First-principles data

rev-vdW-DF2 run on cyclo[CH2CH2CHCHCH] adsorbed on Al/Cu-terminated θ-CuAl2(101) finished: shortest bond from adsorbate C to surface Cu = 2.37 Å, shortest bond from adsorbate C to surface Al = 2.03 Å, longest C-C bond length within the adsorbate = 1.55 Å